DFT results

Na_C in 4H-silicon carbide (P63mc, No. 186) (4H, C(h) site, q = +3, Na off-site in an interstitial-vacancy-like geometry, no phonon-carrier scattering, n_def = 1e20 cm⁻³) was studied in r2SCAN + T-matrix and Boltzmann transport (remark: this method missed its lab check on dopants that give free carriers; the defect's scattering is probably a little low), where its κ_L (⊥ c, 300 K) equals 141 W/m-K and its lattice contribution to the thermal conductivity in the c direction at 300 K equals 130 W/m-K.